With PBEsol (partly with r²SCAN force constants) + T-matrix and Boltzmann transport, we obtain for Mn_In in rhombohedral ZnInGaO₄ (indium gallium zinc oxide) in R3m (ordered structure, charge state +1, 3 unpaired electrons, phonon-carrier scattering neglected, defect concentration 1×10²⁰ cm⁻³, directionally averaged) (remark: the same calculation in r2SCAN missed its lab check on dopants that give free carriers; the defect's scattering is probably a little low; leaves out scattering by the defect's spin or reorientation; the change in the bonds probably reaches beyond the atoms calculated; the real, disordered material conducts heat much less well) a κ_ph at T = 200 K of 33.7 W m-1 K-1, a κ_ph at T = 400 K of 14.6 W m-1 K-1 and a κ_ph at T = 600 K of 9.43 W m-1 K-1.
Calculations on Os_Ge in tetragonal germanium dioxide (total magnetic moment 0 μB for q = +2 and 1 μB for q = +1) with DD-r²SCAN (remark: a lower electronic state was found; such values missed their lab check) yield a vertical emission energy for radiative electron capture at charge state +2 of 3.00 eV, a vertical defect-to-conduction-band transition energy, initial charge +1 of 4.66 eV, an E_em for hole capture at q = +1 (vertical, if radiative) of 0.34 eV and a vertical absorption energy for exciting a valence band electron to the defect at charge +2 of 2.00 eV.
Calculations on B bound to the C vacancy in trigonal Ta₂C (tantalum hemicarbide) in P-3m1 (B at a site neighboring 6 Ta) with r²SCAN+rVV10 on rescaled r²SCAN geometries (remark: not checked against measurements) yield an interstitial B–vacancy binding energy without zero-point correction (positive = attractive) of 3.31 eV and a B–vacancy binding energy (relative to interstitial B, positive for attraction, with r2SCAN ZPE correction) of 3.31 eV.
Calculations on K_Al in AlN (aluminum nitride) (total magnetic moment 0 μB for q = 0 and 1 μB for q = -1) with HSE06 (remark: the spin is unsure; may be a broken-symmetry spin state; such values missed their lab check) yield a reorganisation energy λ for q = 0, starting at the q = -1 equilibrium geometry of 0.76 eV, a dimensionless Huang–Rhys coupling constant S for the defect relaxing in charge state 0 from its charge -1 geometry of 16, an effective vibrational energy ħΩ of the charge 0 state along the 0/-1 configuration coordinate of 39 meV, a reorganisation energy λ for q = -1, starting at the q = 0 equilibrium geometry of 0.78 eV, a dimensionless Huang–Rhys coupling constant S for the defect relaxing in charge state -1 from its charge 0 geometry of 16 and an effective vibrational energy ħΩ of the charge -1 state along the 0/-1 configuration coordinate of 41 meV.
With G0W0@ωB97X-D3(BJ)//ωB97X-D3(BJ), we obtain for gaseous Te(vinyl)2 (name: divinyltellurium) a binding energy of occupied level 1, counted from the highest, with levels of like energy grouped of 7.7 eV.
With rev-vdW-DF2, we obtain for OH on the bare nickel (100) surface (molecular adsorption, coverage 1.04 nm⁻²) (remark: the same calculation in r2SCAN+rVV10 missed its lab check) a binding energy to the surface (negative if bound) of -3.66 eV.
Calculations on gaseous Cu(hfac)2 (name: bis(hexafluoroacetylacetonato)copper) with PBE0-D3(BJ)//ωB97X-D3(BJ) (remark: not checked against measurements; the double hybrid and the other functionals disagree) yield an electron affinity at the fixed neutral geometry of 1.98 eV.
With HSE06, we obtain for a-InGaZnO (In:Ga:Zn = 1:1:2) with one O atom replaced by Cl (n-type limit (E_F at the CBM), ½Cl₂ and ½O₂ reservoirs, O site with pre-defect bonds Zn–O 1.93, 2.01, 2.11 Å and In–O 2.08 Å) (remark: a learned potential made the glass; not checked against measurements; one site in one model; includes a lasting rearrangement of the glass) an energy required to form the defect in charge state +1 of 1.14 eV.
With LAK on r²SCAN geometries, we obtain for an O atom (bonded to 2 In and 2 Zn at 1.95 to 2.21 Å) in amorphous In-Ga-Zn oxide (In:Ga:Zn = 2:1:2) (defect-free, quenched sample 6) (remark: such values missed their lab check; a learned potential made the glass) a ¹⁷O NMR quadrupolar coupling parameter C_Q of 1.34 MHz.
With LAK on r²SCAN geometries, we obtain for an O atom (bonded to 4 Zn; 1.59 Å from the defect) at interstitial H (charge -1; as a hydroxyl; nearest metals Zn at 2.2 Å, Zn at 2.4 Å, Zn at 2.5 Å, Zn at 2.5 Å and Zn at 2.6 Å) in amorphous ternary oxide containing indium and zinc in a mole ratio of 1 to 3 (remark: such values missed their lab check; a learned potential made the glass; it may ionize in a larger cell; metals trap two of the electrons, and in HSE06 such forms are almost never as stable as charge +1) a ¹⁷O NMR quadrupolar coupling parameter C_Q of -1.18 MHz.
With r2SCAN, we obtain for the Vac_Cd–Na_Cd pair in CdTe (cadmium telluride) (net charge -1 e) a Bader charge on a single Te atom at 2.5 Å from the defect centre of -0.39 e, a ⟨q_Bader⟩ over 4 Te atoms at 3.4 Å from the defect centre of -0.67 e, a ⟨q_Bader⟩ over 2 Cd atoms at 3.9 Å from the defect centre of 0.56 e, a Bader charge on a single Te atom at 4.2 Å from the defect centre of -0.29 e, a Bader charge on a single Te atom at 4.5 Å from the defect centre of -0.65 e and a Bader charge on a single Te atom at 4.7 Å from the defect centre of -0.56 e.
With r2SCAN, we obtain for an O atom (bonded to 2 In and 2 Zn; 3.41 Å from the defect) at an O vacancy with one H 2.2 Å away (charge -1; as H on metal; the missing O was bonded to 2 In and 1 Zn; the metals nearest to the vacant site are Zn at 1.7 Å, In at 1.7 Å, In at 1.9 Å, Zn at 3.1 Å and Zn at 3.5 Å) in amorphous ternary oxide containing indium and zinc in a mole ratio of 1 to 1 (remark: such values missed their lab check; a learned potential made the glass; it may ionize in a larger cell; metals trap two of the electrons, and in HSE06 such forms are almost never as stable as charge +1) a ¹⁷O NMR quadrupolar coupling parameter C_Q of 1.34 MHz and a η_Q of 0.41.
With r²SCAN+rVV10, we obtain for a loss peak (mostly the symmetric B-F stretch of F bonded to B) in the infrared difference spectrum (after less before, reacting groups only, field normal to the surface, 20 cm-1 line width) of the step F* + BF2* → BF3 (earlier: BF3 dissociates at its bond to F) on bare rhodium (111) substrate (1.0 nm² per periodic cell) (remark: such values missed their lab check in r2SCAN+rVV10; the product may have lower forms) a harmonic frequency ω of 1024 cm^-1.
With HSE06 on r²SCAN geometries, we obtain for Sn_Ga at the perfect screw dislocation in cubic GaAs (gallium arsenide) in F-43m (Burgers vector 1/2⟨110⟩, line along ⟨110⟩, core structure: glide set, reconstructed with a double period, one defect per 16.0 Å of line) (remark: not checked against measurements) a stable q (core site, E_F − E_V = E_g/2) of 1 e, a thermodynamically stable defect charge state in bulk, midgap Fermi level of 1 e, a charge transition level ε(+1/0) at the dislocation core, relative to the bulk VBM of 0.80 eV and a charge transition level ε(0/-1) at the dislocation core, relative to the bulk VBM of 0.99 eV.
Calculations on the aqueous cleavage of the Si-H bond of Si(CH3)3-H (a cluster model of hydrogen-rich SiC or SiCO) by HF2⁻ (3 further explicit waters, etchant at 1 mol/L, direct path with no adduct) with ωB97M-V/C-PCM//B3LYP-D4 (remark: this method missed its lab check) yield a largest free energy barrier at 25 °C measured from the reactants or any preceding minimum of 102.4 kJ mol⁻¹ and a log10 of the Eyring rate constant per bond (s⁻¹) at 25 °C and 1 M etchant of -5.1.
With r2SCAN, we obtain for an O atom (of a hydroxyl; neighbours In at 2.26 Å (which has 6 O), In at 2.28 Å (7 O), In at 2.39 Å (6 O), In at 2.54 Å (6 O); H at 0.981 Å; 0.98 Å from the defect) at interstitial H (charge +1; as a hydroxyl; nearest metals In at 2.6 Å, In at 2.7 Å, In at 2.7 Å, Ga at 2.8 Å and In at 3.0 Å) in amorphous 3:2:1 indium-gallium-zinc oxide (remark: not checked against measurements; a learned potential made the glass; without the cell's charged background, about 0.2 eV higher per unit of positive charge; with the core hole its sign may differ) an initial-state contribution to the O 1s binding energy shift from the average over O atoms in the defect-free film of 0.74 eV and a ΔE_B(O 1s, initial state) with respect to the same site in the defect-free cell of 1.29 eV.
Calculations on Geᵢ in hexagonal Ti₂AlC in P6₃/mmc with RPBE on r²SCAN geometries (remark: not checked against measurements) yield a heat of solution of Ge from bulk germanium of 0.36 eV.
With r²SCAN+rVV10, we obtain for an isolated Mo adatom on Al(111) with 25% Pb in the top layer (remark: this method missed its lab check on metal adatoms; functionals disagree on its spin; the added element's arrangement is assumed; one such structure, met by chance) an adsorption energy of the atom from vacuum, after it has incorporated into or reconstructed the surface of -6.438 eV.
Calculations on a Si atom (bonded to 3 O at 1.63 to 1.64 Å and 1 Si at 2.41 Å; 1.4 Å from the defect's centre; 2.6 Å into the amorphous SiO2 from the interface at the Si face (0001) of 4H-SiC) at an O vacancy (charge 0; 2.7 Å into the amorphous SiO2 from the interface at the Si face (0001) of 4H-SiC) in a stack of 4H-SiC slab with SiO₂-covered polar surfaces with r²SCAN ΔSCF on HSE06 geometries (remark: atoms' shifts narrowly missed their lab check; one small model of the interface; the frozen core made Si's shifts 12% too large in test molecules) yield a Si 2p core-level shift relative to the same atom in the defect-free structure of -0.70 eV.
Calculations on the cleavage of the Si-N bond in SiF₃-N(SiH₃)₂ (a Si3N4 model cluster) by aqueous F⁻ (1 further explicit water, etchant at 1 mol/L, associative path) with DLPNO-CCSD(T)/CBS//B3LYP-D4 plus ωB97M-V/SMD solvation (remark: this method missed its lab check; with so few waters the separated reactants lie too high, so the etchant seems too reactive) yield a Gibbs free energy of the reactant complex relative to the separated reactants at 25 °C of 32.4 kJ mol⁻¹, a free-energy difference at 25 °C (first intermediate, an adduct, minus separated reactants) of -76.8 kJ mol⁻¹, a relative free energy of TS2 at 25 °C (Si-O bond formation, separated reactants taken as zero) of -44.7 kJ mol⁻¹, a relative Gibbs energy of the adduct INT2 (25 °C, separated reactants as zero) of -42.8 kJ mol⁻¹, a Gibbs free energy of TS3 (H transfer) relative to the separated reactants at 25 °C of 4.8 kJ mol⁻¹ and a relative Gibbs energy of intermediate 3 (adduct, 25 °C, separated reactants = 0) of -59.0 kJ mol⁻¹.
With r²SCAN on HSE06 geometries, we obtain for C on O's site next to Sc on Hf's site in monoclinic HfO2 in P21/c (charge +1, spin 1, on the O site with 3 Hf at a mean 2.08 Å, about C1 symmetry, nucleus: Hf with 7 O at 2.03 to 2.32 Å, 3.16 Å from the atom with the most spin) (remark: the ground state is unsure; the isotropic part lacks core polarization) a Hf-177 isotropic HFCC of 16.8 MHz and a dipolar ¹⁷⁷Hf hyperfine coupling constant T (A∥ = a_iso + 2T) of 1.08 MHz.
With harmonic transition-state theory on optB88-vdW//rev-vdW-DF2, we obtain for the reaction Ir(Me-amd)(CO)2* → Ir(Me-amd)(CO)* + CO* on Ir(111) precovered with 15.5 Zn per nm² (1.61 nm² cell, Me-amd: N,N'-dimethylacetamidinate) (remark: the same calculation in rev-vdW-DF2 missed its lab check on clean surfaces' barriers; may be too fast, as any rise to the separated fragments isn't counted) a log10(k_f/s⁻¹) at 200 °C of 1.7, a log10(k_f/s⁻¹) at 300 °C of 3.7, a log10(k_f/s⁻¹) at 400 °C of 5.2 and a log10 of the reactive sticking probability at 300 °C of -3.9.
With TASK on r²SCAN geometries, we obtain for Zn₂SnO₄ (P₄₁₂₂) doped to 1.5×10²¹ cm⁻³ with Ta on the Zn sublattice (6.25% of sites) (neutral dopant in a periodic supercell, site coordinated by 6 O, undoped r2SCAN lattice parameters, site symmetry 1, without SOC) (remark: not checked against measurements; its carriers are neither clearly free nor bound) a minority-channel Ta d-level centroid in the conduction band, E − E_VBM of 5.95 eV, an onset of the minority-spin Ta d-derived conduction-band states above the VBM of 5.44 eV, an upper edge of the minority-spin Ta d resonance in the conduction band relative to the VBM of 6.70 eV, an occupied fraction of the Ta d-derived minority-spin level inside the conduction band of 0.0 % and a Ta-projected weight of the minority-spin Ta d level within the conduction band of 43 %.
With r2SCAN, we obtain for an extra N atom in amorphous TaC (in one cell, at the highest saddle of the easiest endless path, with nearby atoms C 1.46, Ta 1.93, Ta 1.96, Ta 2.46 Å away) (remark: a learned potential made the glass) a N Bader charge of -1.45 e, an approximate volume change per added N atom of 9.0 Å^3 and a Δr_max over all host atoms (found for Ta) of 0.41 Å.
Calculations on the SnSSe/ZrS₂ heterobilayer (SnSSe on top, S-Sn-Se from the bottom) with the top layer slid 5/12 of the long cell diagonal from AbC CaB stacking (upper-case anion and lower-case cation sites, lettered from below, strained to a common lattice, AbC AbC located at 1/3) with r²SCAN+rVV10 (remark: not checked against measurements) yield a stacking energy relative to AbC AbC of 10.61 meV per unit cell, an interlayer distance between facing atomic planes of 3.072 Å and a dipole potential step (upper vacuum relative to lower vacuum) of 288.0 mV.
With RPBE//rev-vdW-DF2, we obtain for CH₃CHCH_ads → CH₃CCH_ads + H_ads on aluminum-terminated Ni₂Al₃(10-11) an E_a from the adsorbed reactant of 0.55 eV.
With r2SCAN, we obtain for Pd on Ga's site in beta-Ga2O3 in C2/m (octahedral Ga site, charge +1) an on-site spring constant k_min of palladium in the most compliant direction of 34.7 eV/Å², an on-site IFC of Pd (intermediate axis) of 41.2 eV/Å² and a maximum principal value of the onsite force-constant tensor Φ_ii of the palladium atom of 42.9 eV/Å².
With harmonic transition-state theory on optB88-vdW//rev-vdW-DF2, we obtain for the reaction Al(CH3)3Cl* → Al(CH3)3* + Cl* on Ru(0001) (remark: the same calculation in rev-vdW-DF2 missed its lab check on barriers; only an estimate, as no saddle converged) a log10 of the backward rate constant in site⁻¹ s⁻¹ at 300 °C and unit coverages of 12.5.
With HSE06 ΔSCF on HSE06+D3(BJ) geometries, we obtain for an O atom (bonded to 2 Hf at 1.92 to 1.98 Å with an angle of 116°; 2.4 Å from the defect's centre; 1.2 Å into the amorphous HfO2 from the interface) at an O vacancy (charge +1; spin moment 1 μB; 3.2 Å into the amorphous HfO2 from the interface) in a stack of amorphous HfO₂ on single-layer WS₂ (remark: atoms' shifts narrowly missed their lab check; one small model of the interface; the mean of any spin-split line) an O 1s binding energy shift relative to the average inside the defect-free amorphous HfO₂ of -0.45 eV.
With r²SCAN with semicore states, we obtain for a Zn atom (bonded to 4 O at 1.93 to 2.10 Å) in amorphous Ga-Zn oxide (Ga:Zn = 2:1) (defect-free, quenched sample 7) (remark: such values missed their lab check; a learned potential made the glass) a ⁶⁷Zn NMR quadrupolar coupling parameter C_Q of -19.7 MHz.
Calculations on F-43m GaSb with [S_Sb] = 1.1×10²¹ cm⁻³ (6.25% of Sb sites) (periodically arranged neutral impurities, cell dimensions from r2SCAN+rVV10 for the undoped crystal, no spin-orbit interaction) with HSE06 on r²SCAN geometries (remark: not checked against measurements) yield a free-electron count per dopant of 1 and a computed undoped host band gap of 0.838 eV.
Calculations on Os on Ti's site in tetragonal SrTiO3 in I4/mcm (charge -1, spin 1/2, about C4h symmetry, nucleus: O with 1 Ti at 1.90 Å, 1 Os at 1.99 Å and 2 Sr at 2.70 Å, 1.99 Å from the atom with the most spin, mean of 4 alike) with r²SCAN on HSE06 geometries (remark: some of the distortion may be the host's own) yield an electric quadrupole interaction constant eQV_zz/h of O-17 of -3.08 MHz and a net spin within the atom's Voronoi cell of 0.064 electrons.